Calculated properties

hybrid DFT (HSE06) run on Cd₃MgSSe₃ [Cm, #8] finished: electron effective mass = 0.15 m₀